Computed values

1. gas-phase dissociation PtCp(OH) → Pt(OH) + Cp: B2GP-PLYP-D3(BJ)//ωB97X-D3(BJ) (remark: not checked against measurements) D_0 3.74 eV
2. TeO(OH)(g) dissociating to TeO(g) and OH(g): PBE0-D3(BJ)//ωB97X-D3(BJ) (remark: not checked against measurements) D_0 2.67 eV
3. dissociation of gaseous WH into W and H atoms: r²SCAN-D4//ωB97X-D3(BJ) (remark: not checked against measurements; a ground state's spin is unsure) D_0 2.80 eV
4. reaction WH2F4(g) → WHF4(g) + H(g): CCSD(T)//ωB97X-D3(BJ) (remark: not checked against measurements) D_0 2.08 eV